Computed values

Compound, Case, Theory, Remark, "log10 of the reactive sticking probability at 300 °C, assuming no blocking by the layer"
HCHO(ads) → CH2(ads) + O(ads) on Mo(110) at a Cl precoverage of 8.9 nm⁻², 1.12 nm² cell, harmonic transition-state theory on RPBE//rev-vdW-DF2, "the layer rearranges into a higher form than its reference, and a lower one may exist; any barrier to entering the layer is left out", -15.3